Simulation summary

LAK on r²SCAN geometries run on InGaZnO4 (amorphous, quench rate = 270 K/ps), H atom (neighbours Ga at 1.64 Å (which has 3 O), In at 2.22 Å (4 O), In at 2.38 Å (5 O); nearest O at 2.60 and 2.63 Å) at an O vacancy holding two H (charge 0; as two H on metals; the missing O was bonded to 2 In, 1 Ga and 1 Zn; nearest metals Ga at 1.8 Å, In at 2.2 Å, In at 2.3 Å, Zn at 2.3 Å and In at 3.6 Å) (remark: such values missed their lab check, which had only other elements; a learned potential made the glass) finished: C_Q(²H) = 0.058 MHz, EFG tensor asymmetry = 0.23